Computed values

Ge1 Ta1 (P213, no. 198) by HSE06 => cell volume per atom 16.6 Å3/atom